Calculated properties

NbSb6O12 (R-3) by SevenNet-l3i5 (machine-learned potential) => C44 17.68 GPa, Voigt-Reuss-Hill Poisson ratio ν_VRH 0.270, longitudinal sound velocity vl (polycrystalline) 2.734 km s⁻¹, polycrystalline shear wave velocity 1.534 km s⁻¹, Debye temperature ΘD from the average sound velocity 199.4 K
ZrSiO4 (I4_1/amd) by SevenNet-0 (machine-learned potential) => C44 86.17 GPa, Voigt-Reuss-Hill Poisson ratio ν_VRH 0.305, longitudinal sound velocity vl (polycrystalline) 8.493 km s⁻¹, polycrystalline shear wave velocity 4.495 km s⁻¹, Debye temperature ΘD from the average sound velocity 666.1 K; vs measured: C44 = 113.6 GPa (zircon, single crystal, set iii of three), Poisson's ratio = 0.25 (zircon, 298 K), longitudinal speed of sound = 8.935 km/s (zircon, single crystal, 298 K, Hill average from single-crystal elastic constants, ultrasonic pulse), transverse speed of sound = 4.828 km/s (zircon, single crystal, 298 K, Hill average from single-crystal elastic constants, ultrasonic pulse), Debye temperature = 725 K (zircon, from elastic constants)
TiNbAu8Ag2 (P4/mmm) by PET-OMat-S (machine-learned potential) => C44 36.67 GPa, Voigt-Reuss-Hill Poisson ratio ν_VRH 0.399, longitudinal sound velocity vl (polycrystalline) 3.314 km s⁻¹, polycrystalline shear wave velocity 1.356 km s⁻¹, Debye temperature ΘD from the average sound velocity 175.1 K
Fe5In (P-3m1) by PET-OMat-S (machine-learned potential) => C44 51.14 GPa, Voigt-Reuss-Hill Poisson ratio ν_VRH 0.326, longitudinal sound velocity vl (polycrystalline) 4.789 km s⁻¹, polycrystalline shear wave velocity 2.435 km s⁻¹, Debye temperature ΘD from the average sound velocity 344.8 K
Li3NbO4 (I4/mmm) by PET-OMat-S (machine-learned potential) => C44 90.97 GPa, Voigt-Reuss-Hill Poisson ratio ν_VRH 0.170, longitudinal sound velocity vl (polycrystalline) 7.855 km s⁻¹, polycrystalline shear wave velocity 4.954 km s⁻¹, Debye temperature ΘD from the average sound velocity 773.2 K
RuNi3GeSi3 (R3) by MACE-MPA-0 (machine-learned potential) => C44 69.26 GPa, Voigt-Reuss-Hill Poisson ratio ν_VRH 0.336, longitudinal sound velocity vl (polycrystalline) 6.016 km s⁻¹, polycrystalline shear wave velocity 2.992 km s⁻¹, Debye temperature ΘD from the average sound velocity 435.4 K
Ti2MnIr2NiAl2 (P-4m2) by PET-OMat-S (machine-learned potential) => C44 111.6 GPa, Voigt-Reuss-Hill Poisson ratio ν_VRH 0.309, longitudinal sound velocity vl (polycrystalline) 5.651 km s⁻¹, polycrystalline shear wave velocity 2.973 km s⁻¹, Debye temperature ΘD from the average sound velocity 414.8 K
InCoSb (F-43m) by r²SCAN => C44 32.78 GPa, Voigt-Reuss-Hill Poisson ratio ν_VRH 0.328, longitudinal sound velocity vl (polycrystalline) 4.275 km s⁻¹, polycrystalline shear wave velocity 2.162 km s⁻¹, Debye temperature ΘD from the average sound velocity 268.6 K
TiPdNiGa (F-43m) by PBEsol => C44 73.19 GPa, Voigt-Reuss-Hill Poisson ratio ν_VRH 0.420
SrCu2Ga2 (P4/nmm) by MACE-MPA-0 (machine-learned potential) => C44 3.45 GPa, Voigt-Reuss-Hill Poisson ratio ν_VRH 0.403
BeCd5S2Te4 (P3m1) by PET-OMat-S (machine-learned potential) => C44 10.55 GPa, Voigt-Reuss-Hill Poisson ratio ν_VRH 0.355, longitudinal sound velocity vl (polycrystalline) 3.358 km s⁻¹, polycrystalline shear wave velocity 1.593 km s⁻¹, Debye temperature ΘD from the average sound velocity 170.7 K
SrCuGa (P6_3/mmc) by PET-OMAD-S (machine-learned potential) => C44 21.28 GPa, Voigt-Reuss-Hill Poisson ratio ν_VRH 0.339, longitudinal sound velocity vl (polycrystalline) 3.430 km s⁻¹, polycrystalline shear wave velocity 1.693 km s⁻¹, Debye temperature ΘD from the average sound velocity 198.2 K
Fe7Co5MnNi (P4mm) by PET-OMat-S (machine-learned potential) => C44 116.0 GPa, Voigt-Reuss-Hill Poisson ratio ν_VRH 0.341, longitudinal sound velocity vl (polycrystalline) 5.602 km s⁻¹, polycrystalline shear wave velocity 2.752 km s⁻¹, Debye temperature ΘD from the average sound velocity 408.6 K
ZrTaNi2Au2Al2 (P3m1) by PET-OMat-S (machine-learned potential) => C44 67.05 GPa, Voigt-Reuss-Hill Poisson ratio ν_VRH 0.315, longitudinal sound velocity vl (polycrystalline) 4.674 km s⁻¹, polycrystalline shear wave velocity 2.428 km s⁻¹, Debye temperature ΘD from the average sound velocity 319.3 K
Cs2KWBrCl5 (I4mm) by SevenNet-l3i5 (machine-learned potential) => C44 2.91 GPa, Voigt-Reuss-Hill Poisson ratio ν_VRH 0.332, longitudinal sound velocity vl (polycrystalline) 2.500 km s⁻¹, polycrystalline shear wave velocity 1.254 km s⁻¹, Debye temperature ΘD from the average sound velocity 129.2 K
PdRu (P-3m1) by SevenNet-l3i5 (machine-learned potential) => C44 46.80 GPa, Voigt-Reuss-Hill Poisson ratio ν_VRH 0.376, longitudinal sound velocity vl (polycrystalline) 5.059 km s⁻¹, polycrystalline shear wave velocity 2.259 km s⁻¹, Debye temperature ΘD from the average sound velocity 309.0 K
TiFe5 (F-43m) by r²SCAN (remark: doubtful) => C44 104.0 GPa, largest on-site spin moment 3.115 μB, Voigt-Reuss-Hill Poisson ratio ν_VRH 0.250, longitudinal sound velocity vl (polycrystalline) 6.316 km s⁻¹, polycrystalline shear wave velocity 3.648 km s⁻¹, Debye temperature ΘD from the average sound velocity 515.7 K
PbZrN2 (R-3m) by SevenNet-0 (machine-learned potential) => C44 31.51 GPa, Voigt-Reuss-Hill Poisson ratio ν_VRH 0.350, longitudinal sound velocity vl (polycrystalline) 4.962 km s⁻¹, polycrystalline shear wave velocity 2.380 km s⁻¹, Debye temperature ΘD from the average sound velocity 321.5 K
Ba3Mg2Cu2Bi4 (P-3m1) by PBEsol => C44 26.89 GPa, Voigt-Reuss-Hill Poisson ratio ν_VRH 0.241, longitudinal sound velocity vl (polycrystalline) 3.243 km s⁻¹, polycrystalline shear wave velocity 1.895 km s⁻¹, Debye temperature ΘD from the average sound velocity 198.8 K
Ta4Ru5 (I4/mmm) by PET-OMat-S (machine-learned potential) => C44 133.2 GPa, Voigt-Reuss-Hill Poisson ratio ν_VRH 0.334, longitudinal sound velocity vl (polycrystalline) 4.956 km s⁻¹, polycrystalline shear wave velocity 2.477 km s⁻¹, Debye temperature ΘD from the average sound velocity 329.2 K
As2Sb2Te3 (R-3m) by r2SCAN+rVV10 => C44 37.77 GPa, Voigt-Reuss-Hill Poisson ratio ν_VRH 0.241
CoAu2Pd (P4/mmm) by EAM (force field) => C44 68.50 GPa, Voigt-Reuss-Hill Poisson ratio ν_VRH 0.386, longitudinal sound velocity vl (polycrystalline) 3.946 km s⁻¹, polycrystalline shear wave velocity 1.700 km s⁻¹, Debye temperature ΘD from the average sound velocity 232.4 K
ScTiSnN (P-3m1) by PET-MAD-S 1.6 (machine-learned potential) => C44 90.39 GPa, Voigt-Reuss-Hill Poisson ratio ν_VRH 0.215, longitudinal sound velocity vl (polycrystalline) 6.189 km s⁻¹, polycrystalline shear wave velocity 3.727 km s⁻¹, Debye temperature ΘD from the average sound velocity 491.9 K
Hg3S2Se (R3m) by r²SCAN => C44 11.84 GPa, Voigt-Reuss-Hill Poisson ratio ν_VRH 0.383, longitudinal sound velocity vl (polycrystalline) 3.118 km s⁻¹, polycrystalline shear wave velocity 1.359 km s⁻¹, Debye temperature ΘD from the average sound velocity 152.0 K
Sn3CoNi12 (P4/mmm) by SevenNet-0 (machine-learned potential) => C44 70.45 GPa, Voigt-Reuss-Hill Poisson ratio ν_VRH 0.369, longitudinal sound velocity vl (polycrystalline) 5.226 km s⁻¹, polycrystalline shear wave velocity 2.384 km s⁻¹, Debye temperature ΘD from the average sound velocity 345.5 K
Cu5AgNi2 (I4/mmm) by SevenNet-l3i5 (machine-learned potential) => C44 80.55 GPa, Voigt-Reuss-Hill Poisson ratio ν_VRH 0.348, longitudinal sound velocity vl (polycrystalline) 4.967 km s⁻¹, polycrystalline shear wave velocity 2.397 km s⁻¹, Debye temperature ΘD from the average sound velocity 348.0 K
Sc5HfMn4 (P4/mmm) by PET-OMat-S (machine-learned potential) (remark: doubtful: it relaxed to a cell whose proportions differ from the given one's by over 8%) => C44 54.84 GPa, Voigt-Reuss-Hill Poisson ratio ν_VRH 0.217, longitudinal sound velocity vl (polycrystalline) 3.807 km s⁻¹, polycrystalline shear wave velocity 2.288 km s⁻¹, Debye temperature ΘD from the average sound velocity 284.9 K
Ba4AgAu2Bi (R-3m) by PET-OMat-S (machine-learned potential) => C44 12.30 GPa, Voigt-Reuss-Hill Poisson ratio ν_VRH 0.321, longitudinal sound velocity vl (polycrystalline) 2.244 km s⁻¹, polycrystalline shear wave velocity 1.153 km s⁻¹, Debye temperature ΘD from the average sound velocity 116.2 K
SrPbW2O8 (I-4) by PET-MAD-S 1.6 (machine-learned potential) => C44 27.81 GPa, Voigt-Reuss-Hill Poisson ratio ν_VRH 0.330, longitudinal sound velocity vl (polycrystalline) 3.903 km s⁻¹, polycrystalline shear wave velocity 1.964 km s⁻¹, Debye temperature ΘD from the average sound velocity 267.0 K
CoNi7 (P-6m2) by PET-OMat-S (machine-learned potential) => C44 62.69 GPa, Voigt-Reuss-Hill Poisson ratio ν_VRH 0.316, longitudinal sound velocity vl (polycrystalline) 5.841 km s⁻¹, polycrystalline shear wave velocity 3.029 km s⁻¹, Debye temperature ΘD from the average sound velocity 456.4 K
YZr2Au4Zn (R-3m) by MACE-MPA-0 (machine-learned potential) => C44 24.20 GPa, Voigt-Reuss-Hill Poisson ratio ν_VRH 0.297, longitudinal sound velocity vl (polycrystalline) 3.143 km s⁻¹, polycrystalline shear wave velocity 1.689 km s⁻¹, Debye temperature ΘD from the average sound velocity 202.2 K
VCuGa2 (P4/mmm) by PET-OMat-S (machine-learned potential) => C44 71.25 GPa, Voigt-Reuss-Hill Poisson ratio ν_VRH 0.287, longitudinal sound velocity vl (polycrystalline) 5.309 km s⁻¹, polycrystalline shear wave velocity 2.902 km s⁻¹, Debye temperature ΘD from the average sound velocity 402.6 K